Computed values

cubic Li2AgTl in Fm-3m, #225 / PET-OMat-S (machine-learned potential) / K0 35 GPa
tetragonal Bi2RuCoO6 in P4/mmm, #123 / SevenNet-0 (machine-learned potential) / K0 174 GPa
ZrSnS4 in P2/m / PET-OMAD-S+D3(BJ) (machine-learned potential) / K0 43 GPa
LaYAl2O6 in P4/mmm / MACE-MPA-0+D3(BJ) (machine-learned potential) / K0 200 GPa
tetragonal In3PAs2 in I-4m2, #119 / GFN1-xTB (tight binding) / K0 57 GPa
trigonal CdSnSeTe in P3m1, #156 / PET-MAD-S 1.6 (machine-learned potential) / K0 32 GPa
orthorhombic TaRuRhCo in Pmmm, #47 / DFT (PBE) / K0 261 GPa
trigonal ordered Cd0.25Zn0.75Se in P3m1, #156 / DFT (PBEsol) / K0 61 GPa
monoclinic ordered InP0.5As0.5 in Pm, #6 / SevenNet-l3i5 (machine-learned potential) / K0 52 GPa
cubic Ca3SbN in Pm-3m, #221 / DFT (PBEsol) / K0 62 GPa
orthorhombic ordered InP0.25As0.75 in Amm2, #38 / r2SCAN+rVV10 / K0 63 GPa
hexagonal AgSn3 in P-6m2, #187 / DFT (PBE) / K0 51 GPa
trigonal ordered W0.5Mo0.5N in P-3m1, #164 / PET-OMAD-S (machine-learned potential) / K0 359 GPa
In3P2Sb in Imm2, on the lattice of In3As2Sb / MACE-MPA-0 (machine-learned potential) / K0 36 GPa
hexagonal Zr3Fe4Sb2 in P-62m, #189 / MACE-MPA-0 (machine-learned potential) / K0 115 GPa
TaRu3 in Pm-3m / r2SCAN meta-GGA / K0 293 GPa